| formula | symmetry | method | result |
|---|---|---|---|
| Cu₂Al₂SiGeSe₈ | C2 | DFT-r2SCAN | calculated density 4.609 g/cm³; ⟨d_NN⟩ 2.357 Å; a-axis lattice constant 7.942 Å; length of lattice vector b 10.44 Å; unit-cell parameter c 7.941 Å; angle β between the conventional lattice vectors a and c 90.00 ° |
| In4NAsSb2 | P3m1 | DFT-PBEsol | calculated bandgap energy 0.00 eV |